We ran r²SCAN on Al on Hf's site next to Al on Hf's site in monoclinic HfO2 (space group P21/c) (charge -2) (remark: such values missed their lab check, which had only other elements) and found that its initial-state chemical shift of the hafnium 4f binding energy for one atom 2.8 Å from the centre of the defect, referenced to the perfect lattice is -0.50 eV and its initial-state chemical shift of the hafnium 4f binding energy for one atom 3.0 Å from the centre of the defect, referenced to the perfect lattice is -0.63 eV.